{"compound": "amorphous In-Ga oxide (In:Ga = 2:1)", "system": "In atom (bonded to 6 O at 2.10 to 2.34 Å), defect-free, quenched sample 6", "method": "r2SCAN with semicore states", "remark": "such values missed their lab check, which had only other elements; a learned potential made the glass", "quadrupole coupling constant C_Q of ¹¹⁵In [MHz]": 125}